First-principles data

r2SCAN with HSE06 band edges gives interstitial Au in wurtzite AlN (P63mc) (with the pure elements as reservoirs) (remark: a lower state may be missing; not checked against measurements) a formation energy with Fermi level in mid gap of 8.41 eV and a most stable charge with Fermi level in mid gap of 1 e. r2SCAN+rVV10 with HSE06 band edges gives interstitial Li in α-SnO (P4/nmm) (with the pure elements as reservoirs) (remark: an unsure finite-size correction; a lower state may be missing; not checked against measurements) a formation energy with Fermi level in mid gap of 0.01 eV and a most stable charge with Fermi level in mid gap of 1 e. r2SCAN with HSE06 band edges predicts that substitutional Au on the Si site in 4H-silicon carbide (substitution at the 2b Wyckoff site, 4-fold coordinated by carbon, mean distance 1.89 Å, chemical potentials set to those of the pure elements) (remark: not checked against measurements) has a formation energy with Fermi level in mid gap of 6.55 eV and a most stable charge with Fermi level in mid gap of 0.00 e. r2SCAN with HSE06 band edges predicts that interstitial C in cubic SrTiO3 (Pm-3m) (with the pure elements as reservoirs) (remark: the perfect host is probably unstable at 0 K; a lower state may be missing; not checked against measurements) has a formation energy with Fermi level in mid gap of 0.61 eV and a most stable charge with Fermi level in mid gap of 4 e.